First-principles data

Task: estimate the DFT-PBEsol result for O_i at the fcc Cu asymmetric Σ75 (3 4̄ 0)/(2 1̄1 10) GB (52.2° misorientation) (site ranked 3 of 96 by stability with a machine-learned interatomic potential (1 = most stable), 1.04 solute atoms/nm²) (remark: not checked against measurements; may depend on the cell's size).
Answer: E_seg relative to the most stable site in bulk Cu (negative if bound) -1.16 eV